Computed values

Crystal  Space group  System  Functional  Remark  Result
ZrC (zirconium carbide)  Fm-3m  vacancy-assisted W migration, replacing zirconium, with a zirconium-site vacancy as its partner  DFT (r2SCAN)  -  net atomic charge of W from Bader analysis, lowest-energy state 1.57 e; W magnetic moment in the lowest-energy configuration 0 μB; ΔV_rel (ground state) -3.4 Å3; minimum W-C distance in the ground state 2.00 Å
clean Ge(111)-(2×2) with adatoms  -  reaction PH2C(CH3)3(g) → PHC(CH3)3* + H* (dissociative adsorption; PHC(CH3)3 goes to the Ge rest atom and H to the Ge adatom) at an adatom and the nearest rest atom (bare Ge and bare Ge), 1.66 nm² slab cell  transition-state theory on HSE06-D3(BJ)//r2SCAN+rVV10  r2SCAN+rVV10 missed its lab check on barriers  log k (base 10, s⁻¹) referenced to the adsorbed state, T = 300 °C 8.5; log k (base 10, s⁻¹) referenced to the adsorbed state, T = 400 °C 9.2; log k (base 10, s⁻¹) referenced to the adsorbed state, T = 500 °C 9.7
gas-phase reaction [IrCl(CO)2]2 → 2 IrCl(CO)2  -  -  a collision-limit estimate on r2SCAN-D4//PBE0-D3(BJ)  not checked against measurements  log10 of the upper limit to the high-pressure-limit rate constant (s⁻¹) at 200 °C -4.4; log10 of the upper limit to the high-pressure-limit rate constant (s⁻¹) at 300 °C -0.2; log10 of the upper limit to the high-pressure-limit rate constant (s⁻¹) at 400 °C 2.7
N on Si's site with added H near the interface of pseudomorphic Si0.5Ge0.5 on Si(001)  -  3.1 angstroms inside the silicon from interface 1  HISS  one site in one model; not checked against measurements  energy of reaction for passivation, with the atomic chemical potential fixed by H₂ molecules and EF at the centre of the Si₀.₅Ge₀.₅ band gap (negative if energy is released) -0.75 eV
InGaZnO₄ (IGZO)  P2/m  nearest-neighbor N_O–N_O pair, Ga and Zn ordered in rows, charge -1, spin 1/2, on the O site with 2 Ga and 2 Zn at a mean 2.03 Å and the O site with 2 Ga and 2 Zn at a mean 2.03 Å, about C1 symmetry, nucleus: N with 2 Ga at 1.91 to 1.94 Å and 1 Zn at 1.98 Å, part of the defect and with the most spin  DD-PBE0 on HSE06 geometries  -  ¹⁴N isotropic hyperfine coupling constant 30.4 MHz; ¹⁴N anisotropic hyperfine constant b (A∥ = a + 2b) 38.9 MHz; quadrupolar coupling constant CQ for nitrogen-14 4.57 MHz; site spin magnetisation (Voronoi-cell integration) 0.841 electrons
amorphous Ga-Zn oxide (Ga:Zn = 1:1)  -  metal with a share of the trapped electrons at an O vacancy (charge 0)  DFT (r2SCAN)  such values missed their lab check; a learned potential made the glass; some sites include a lasting rearrangement of the glass  mean absolute ⁷¹Ga NQCC (C_Q) across 38 sites where that atom is Ga 22.7 MHz; ⁷¹Ga QCC magnitude (C_Q), min. of 38 sites where the metal is Ga 11.6 MHz; upper end of the range of unsigned ⁷¹Ga quadrupole couplings C_Q at 38 such gallium sites 54.1 MHz; 1σ scatter in the magnitude of C_Q(⁷¹Ga) over 38 sites occupied by Ga 8.8 MHz
La₂O₃ in non-crystalline form  -  reaction La-O + H2 → La-H + H-O of one molecule with one La-O bond, for one representative 2.41 Å La–O bond, attacked La coordinated by 7 O, leaving O by 3 La, at 104° and 122° to the breaking bond  r2SCAN on r2SCAN+rVV10 geometries  not checked against measurements; a learned potential made the glass; other bonds change too; the search is unsure in glasses with a metal; includes a lasting rearrangement of the glass  energy of the pre-reaction complex relative to the gas-phase molecule and the bare glass 0.62 eV
4H-SiC(0001), with one OH on each top Si atom  -  band of the O-H stretch of hydrogen-bonded OH bonded to Si (the 3rd highest in wavenumber of 3 such; one mode per cell) at the reacting site after the step O-H* + HfCl4 → O-HfCl3* + HCl, 1.0 nm² cell  DFT (PBEsol)  not checked against measurements; an idealized termination; the product may have lower forms  infrared intensity I⊥ (per cell, field perpendicular to the surface plane) 250 km/mol
gas-phase ligand exchange Ir(CH2CHCHCH2)Cp + Al(CH3)3 → Ir(CH2CHCHCH2)(CH3) + Al(CH3)2Cp  -  -  ωB97X-D3(BJ)  -  singlet TS entropy with respect to the isolated reactants (step 2 of 2, 298 K, 1 bar) -200.7 J/(mol K); ΔZPE‡ relative to separated reactants (singlet path, step 2 of 2) 5.9 kJ/mol
zinc-blende GaAs  F-43m  C on As's site next to a vacancy of As, charge 0, C1 symmetry, atom: the defect's C, with 4 Ga as neighbours  DFT (r2SCAN)  -  largest wavenumber from the one-atom partial Hessian (rest of the lattice frozen) 594 cm^-1; Einstein wavenumber along the intermediate principal axis (all other atoms fixed) 547 cm^-1; lowest principal Einstein frequency of the atom with the rest of the lattice held fixed 498 cm^-1
amorphous multicomponent oxide with In, Ga and Zn cations in a mole ratio of 2:3:1  -  Ga atom (bonded to 5 O; to 4 O without the defect; 3.73 Å from the defect) at interstitial H (charge +1; as a hydroxyl; nearest metals Ga at 2.5 Å, Ga at 2.6 Å, Ga at 2.6 Å, Zn at 2.7 Å and In at 2.8 Å)  DFT (r2SCAN)  such values missed their lab check; a learned potential made the glass  ⁷¹Ga quadrupole coupling C_Q (eQV_zz/h) -21.0 MHz; asymmetry ηQ of the quadrupole coupling tensor 0.84
adsorbed (CH₃)₂NNH₂ on Ru(0001) with preadsorbed PF₃ at 2.9 per nm²  -  simulation cell of 1.02 nm² in the surface plane  rev-vdW-DF2  -  d_min(N–Ru), adsorbate N to surface Ru 2.20 Å; intramolecular C–N bond length of the adsorbed species 1.48 Å; intra-adsorbate N–N bond length 1.49 Å
C doping on the O site in an amorphous Al₂O₃ capacitor stack with Ru(0001) electrodes on both sides  -  8.7 angstrom from the electrode's outer atomic plane at interface no. 1, inside non-crystalline Al₂O₃, bonding partners 3 Al, 10.5×10¹³ per square centimetre  hybrid DFT (HSE06)  one site in one model; the defect moves or rebonds away from this site; includes another atom's leaving its site; includes a false magnetism of the electrode  charge state adopted at the electrode's Fermi energy 0.00 e; number of electrons the electrode gains from the defect, from Bader analysis 0.02; d(C–O), shortest bond of the C atom 1.540 Å; atoms-in-molecules (AIM) net charge on the carbon atom -1.73 e
interstitial Ir atom in densified a-SiO₂  -  averaged over the lowest-energy site in each cell  PBEsol on r2SCAN geometries  not checked against measurements; the glass is a bond-switching model  (3+/2+) charge transition level above the VBM 0.24 eV; (2+/+) charge transition level above the VBM 1.38 eV; (+/0) charge transition level above the VBM 2.00 eV; (0/-) charge transition level above the VBM 3.10 eV
Si₃H₈* → SiH₃SiH₂* + SiH₃* step on Si-terminated tetragonal-phase MoSi₂(112) at a (CH₃)₃CN pre-coverage of 2.4 nm⁻²  -  simulation cell of 1.65 nm² in the surface plane  r2SCAN+rVV10//rev-vdW-DF2  the same calculation in rev-vdW-DF2 missed its lab check on clean surfaces' barriers; the barrier may be too high, as the path starts above the reactants' lowest state; the layer rearranges into a higher form than its reference, and a lower one may exist; only an estimate, as no saddle converged  activation barrier relative to the adsorbed reactant 1.46 eV; activation barrier for the back reaction starting from separately adsorbed products 2.25 eV; apparent activation energy relative to the gas-phase reactant 1.07 eV
θ-Al2O3  C2/m  interstitial H, charge +1, Cs symmetry, local vibrational mode: the highest of 2, mainly a stretch of O-H  DFT (r2SCAN)  -  1D anharmonic fundamental frequency along this mode 3411 cm^-1; first overtone ν02 (anharmonic) 6635 cm^-1; anharmonic fundamental ν01 after H → D isotopic substitution 2516 cm^-1; anharmonic isotopic frequency ratio ν_H/νD 1.356; percentage change in wavenumber from harmonic to anharmonic -5.0 %
HCHO adsorbed on the Al/Ru termination of RuAl(110)  -  -  detailed balance with unit sticking on optB88-vdW//rev-vdW-DF2  the same calculation in rev-vdW-DF2 missed its lab check on binding energies  log10(k_des/s⁻¹) at 200 °C 0.3; log10(k_des/s⁻¹) at 300 °C 3.2; log10(k_des/s⁻¹) at 400 °C 5.3
freestanding rutile-type GeO₂ (P42/mnm) nanosheet with (110) faces and a thickness of 4 cation layers  -  2×1 cell, 3 O replaced by 2 N, done 1 times on each face per 36 Å²  one-shot HSE06 on r2SCAN+rVV10 orbitals and geometries  not checked against measurements  E_surf (mean of both faces, relative to the crystal and free NH3 and H2O at 0 K) 2.34 J/m^2; energy with respect to rutile-structured (P42/mnm) bulk and isolated gas-phase NH₃ and H₂O at 0 K 655.0 meV per cation; substitution energy relative to the bare film per 3 O replaced with 2 N, with NH₃ as reactant and H₂O as product (negative if favourable) 2.944 eV; ionisation energy change ΔIE from the bare film (bulk band-edge reference, two-face average) -0.36 eV
GaN (gallium nitride)  -  nearest-neighbor Sn_Ga–Fᵢ pair, charge +1, spin 1/2, about C1 symmetry, nucleus: Ga with 4 N at 1.92 to 1.97 Å, 1.94 Å from the atom with the most spin  hybrid DFT (HSE06)  the isotropic part lacks core polarization  smallest-magnitude principal value of the ⁶⁹Ga hyperfine tensor -73.6 MHz; middle principal value of A(⁶⁹Ga) by magnitude -75.4 MHz; ⁶⁹Ga principal hyperfine coupling constant (largest in magnitude) -80.3 MHz
antipolar orthorhombic Pbca ZrO₂ with a neodymium cation fraction of 6.25% and a compensating oxygen-vacancy concentration of 1.56% of O sites  -  in-plane lattice fixed to the polar phase's (111) plane at 0% biaxial strain, most stable orientation of this phase, one Zr₃₀Nd₂O₆₃ special quasirandom structure  DFT (PBEsol)  not checked against measurements  shortest pseudocubic lattice parameter 5.052 Å; intermediate-length cell edge in the pseudocubic setting 5.107 Å; length of the longest pseudocubic cell edge 5.270 Å
non-crystalline Si₃N₄ with surface concentrations [NH₂] = 4.3 nm⁻² and [NH] = 4.3 nm⁻²  -  etch step (*N)Si(OH)3 + H2O(g) → *NH + Si(OH)4(g) (H2O breaking the last Si-N back bond; once the site has reacted with 2 H2O), scission of the 1.75 Å bond at the Si with starting bonds Si-O 1.62, 1.64, 1.64 Å and Si-N 1.75 Å, in-plane cell area 1.16 nm²  HSE06-D3(BJ)//r2SCAN+rVV10 with a ωB97M-V cluster correction  not checked against measurements; one patch of a glass that a learned potential made; one site of one small amorphous model; the surface is metastable, as it has a lower form  initial-state adsorption energy Ead (negative for binding) -0.56 eV
ordered Hf₀.₅Zr₀.₅O₂  Pc  point defect Y_Zr, spin magnetic moments of 2 and 1 μB in charge states +1 and 0, respectively  hybrid DFT (HSE06)  the same atoms are lower as another defect; the host also self-traps holes; from an extrapolated curve; such barriers missed their lab check, and real ones can be far lower  Marcus hole-capture barrier, q = 0 0.10 eV
(N₂)_i in amorphous In–Ga–Zn–O (In:Ga:Zn = 4:2:3)  -  mean over sites beside voids  HSE06 (relaxed in HSE06) + transition-state theory with r2SCAN prefactors  a learned potential made the glass; not checked against measurements; a lower hop is often missed; one hop doesn't show how mobile it is  log10 k for the minimum-barrier hop of N₂ to a new site (k in s⁻¹), q = 0, at 100 °C -13.4; log10 k for the minimum-barrier hop of N₂ to a new site (k in s⁻¹), q = 0, at 250 °C -6.0; log10 k for the minimum-barrier hop of N₂ to a new site (k in s⁻¹), q = 0, at 400 °C -1.8
0.5 ML O(3-fold hollow)/Mo(110)-(2×1)  -  C atom (bonded to 3 H and N; C-N 1.45 Å) of intact adsorbed HfCp(NMe2)3, adsorption density 0.89 nm⁻²  PBEsol ΔSCF on r2SCAN+rVV10 geometries  not checked against measurements; at best metastable, as a reacted form is lower; the hole is probably overscreened in this small cell  ΔBE(C 1s) vs. C bonded to 3 H and N in HfCp(NMe2)3(g) (adsorbate-free surface work function added) -0.48 eV